| Crystal | Space group | Theory | Result |
|---|---|---|---|
| Cl2 Mn3 O8 Sr4 | I4/mmm | r²SCAN+U+rVV10 | mean on site force constant (Sr) 121 N/m; mean on site force constant (Mn) 333 N/m; mean on site force constant (O) 168 N/m; mean on site force constant (Cl) 69 N/m |
| Fe1 O3 Sr2 | Immm | r²SCAN+U | mean on site force constant (Sr) 124 N/m; mean on site force constant (Fe) 197 N/m; mean on site force constant (O) 125 N/m |
| BaMnSnF6 | P3 | r²SCAN+U | mean on site force constant (Ba) 100 N/m; mean on site force constant (Mn) 157 N/m; mean on site force constant (Sn) 135 N/m; mean on site force constant (F) 71 N/m |
| lanthanum disilicate | P1 | r²SCAN | mean on site force constant (La) 197 N/m; mean on site force constant (Si) 710 N/m; mean on site force constant (O) 275 N/m |
| Mo1 O7 Te2 | P21/c | r²SCAN | mean on site force constant (Mo) 786 N/m; mean on site force constant (Te) 400 N/m; mean on site force constant (O) 239 N/m |
| As2TeSe2 | C2/m | r²SCAN+rVV10 | mean on site force constant (As) 104 N/m; mean on site force constant (Te) 93 N/m; mean on site force constant (Se) 90 N/m |
| C7H2NBr2Cl | P21/m | r²SCAN+rVV10 | mean on site force constant (C) 731 N/m; mean on site force constant (H) 230 N/m; mean on site force constant (N) 639 N/m; mean on site force constant (Br) 143 N/m; mean on site force constant (Cl) 163 N/m |
| Ga2 S1 Se3 Zn1 | P1 | r²SCAN | mean on site force constant (Zn) 98 N/m; mean on site force constant (Ga) 164 N/m; mean on site force constant (Se) 138 N/m; mean on site force constant (S) 143 N/m |
| Cr1 P1 S1 Se3 | C2/m | r²SCAN+rVV10 | mean on site force constant (Cr) 176 N/m; mean on site force constant (P) 284 N/m; mean on site force constant (Se) 138 N/m; mean on site force constant (S) 139 N/m |
| Ge1 S6 Si2 | C2/c | r²SCAN | mean on site force constant (Ge) 250 N/m; mean on site force constant (Si) 295 N/m; mean on site force constant (S) 164 N/m |
| Ba2 Mg1 O6 Se1 | Fm-3m | r²SCAN | mean on site force constant (Ba) 155 N/m; mean on site force constant (Mg) 96 N/m; mean on site force constant (Se) 560 N/m; mean on site force constant (O) 175 N/m |
| BiCdO2Cl | P21/m | r²SCAN+rVV10 | mean on site force constant (Bi) 249 N/m; mean on site force constant (Cd) 125 N/m; mean on site force constant (O) 169 N/m; mean on site force constant (Cl) 51 N/m |
| Co1 O4 Sc2 | Fd-3m | r²SCAN+U | mean on site force constant (Co) 146 N/m; mean on site force constant (Sc) 276 N/m; mean on site force constant (O) 187 N/m |
| H6 Na2 Pt1 | Fm-3m | r²SCAN | mean on site force constant (Na) 32 N/m; mean on site force constant (Pt) 581 N/m; mean on site force constant (H) 103 N/m |
| Ba1 La2 Se4 | I-42d | r²SCAN+rVV10 | mean on site force constant (Ba) 94 N/m; mean on site force constant (La) 94 N/m; mean on site force constant (Se) 82 N/m |
| Pd2 V1 | Immm | r²SCAN | mean on site force constant (V) 118 N/m; mean on site force constant (Pd) 156 N/m |
| Ba2Ru3O10 | C2/m | r²SCAN | mean on site force constant (Ba) 85 N/m; mean on site force constant (Ru) 535 N/m; mean on site force constant (O) 198 N/m |
| half-Heusler NbRhSn | - | r²SCAN | mean on site force constant (Nb) 198 N/m; mean on site force constant (Rh) 218 N/m; mean on site force constant (Sn) 186 N/m |
| Cu1 La1 P2 Zn1 | P3m1 | r²SCAN | mean on site force constant (La) 131 N/m; mean on site force constant (Cu) 49 N/m; mean on site force constant (Zn) 82 N/m; mean on site force constant (P) 134 N/m |
| Ni2 S5 Sr2 Zr1 | C2/m | r²SCAN | mean on site force constant (Sr) 70 N/m; mean on site force constant (Ni) 102 N/m; mean on site force constant (Zr) 105 N/m; mean on site force constant (S) 118 N/m |
| Ca1 F6 Nb1 | C2/m | r²SCAN | mean on site force constant (Ca) 148 N/m; mean on site force constant (Nb) 549 N/m; mean on site force constant (F) 99 N/m |
| BiGa2AlSe6 | C2/c | r²SCAN+rVV10 | mean on site force constant (Bi) 102 N/m; mean on site force constant (Ga) 154 N/m; mean on site force constant (Al) 167 N/m; mean on site force constant (Se) 116 N/m |
| Bi1 Mg1 O3 | R3 | r²SCAN | mean on site force constant (Bi) 326 N/m; mean on site force constant (Mg) 130 N/m; mean on site force constant (O) 159 N/m |
| As1 B1 O3 Sr3 | P63/mmc | r²SCAN | mean on site force constant (Sr) 96 N/m; mean on site force constant (B) 613 N/m; mean on site force constant (As) 66 N/m; mean on site force constant (O) 291 N/m |
| LaPd2Si2 | I4/mmm | r²SCAN | mean on site force constant (La) 112 N/m; mean on site force constant (Pd) 87 N/m; mean on site force constant (Si) 125 N/m |
| O7 Sb1 Sm3 | Cmcm | r²SCAN | mean on site force constant (Sm) 214 N/m; mean on site force constant (Sb) 577 N/m; mean on site force constant (O) 191 N/m |
| Bi1 O6 Sc1 Sr2 | P21/c | r²SCAN | mean on site force constant (Sr) 107 N/m; mean on site force constant (Bi) 502 N/m; mean on site force constant (Sc) 235 N/m; mean on site force constant (O) 158 N/m |
| Nb2 Se1 | C2/m | r²SCAN | mean on site force constant (Nb) 176 N/m; mean on site force constant (Se) 150 N/m |
| CaHg2 | P6/mmm | r²SCAN | mean on site force constant (Ca) 44 N/m; mean on site force constant (Hg) 67 N/m |
| Ni3PtO2(BO3)2 | C2/m | r²SCAN+U | mean on site force constant (Ni) 201 N/m; mean on site force constant (Pt) 744 N/m; mean on site force constant (B) 596 N/m; mean on site force constant (O) 327 N/m |
| Ruddlesden–Popper NaLaTiO4 | - | r²SCAN | mean on site force constant (Na) 35 N/m; mean on site force constant (La) 200 N/m; mean on site force constant (Ti) 478 N/m; mean on site force constant (O) 180 N/m |
| ScTi2N3 | Immm | r²SCAN | mean on site force constant (Sc) 281 N/m; mean on site force constant (Ti) 191 N/m; mean on site force constant (N) 226 N/m |